FeSc3O6 (#36) by r²SCAN (remark: not the ground state; doubtful: two programs disagree under PBEsol) => m_h* (harmonic average over directions) 1.872 mₑ
AuYO2 (#194), under uniaxial strain of -1.5% in the [11-20] direction by AM05 => m_h* (harmonic average over directions) 0.752 mₑ
Hf2GaRbO6 (#123), under biaxial strain of +3% in the (110) plane by GGA-PBEsol (remark: doubtful) => m_h* (harmonic average over directions) 1.892 mₑ
KRbC2O2 (#63), under uniaxial strain of +3% in the [010] direction by PBEsol+D3(BJ) (remark: doubtful) => m_h* (harmonic average over directions) 2.741 mₑ
NbTa3O10 (#8), +1.6% (001) biaxial strain, out-of-plane dimension fixed by GGA-PBEsol (remark: doubtful) => m_h* (harmonic average over directions) 2.265 mₑ
Mg5ZnSe3Te3 (P3m1), -1.5% biaxial strain in the (11-20) plane by GGA-PBEsol => m_h* (harmonic average over directions) 0.367 mₑ, E_strained − E_unstrained 2.483 meV per atom, mean in-plane stress σ_∥ (positive = tensile) -0.878 GPa
AgCuBi2O4 (#187) by DFT-LDA => m_h* (harmonic average over directions) 1.473 mₑ
HfSi3C4 (Amm2) by MN15-L => m_h* (harmonic average over directions) 1.437 mₑ
Ti3Al4O12 (#148) by TM => m_h* (harmonic average over directions) 1.034 mₑ
CaK2Se2 (P-3m1), +0.8% biaxial strain in the (10-10) plane by HSE (remark: doubtful) => m_h* (harmonic average over directions) 2.285 mₑ
BiScPb2O6 (#225), keeping the Pb2ScNbO6 lattice by TASK (remark: doubtful) => m_h* (harmonic average over directions) 0.949 mₑ
XeC2O4F2 (#12) by DFT-LDA (remark: doubtful) => m_h* (harmonic average over directions) 2.862 mₑ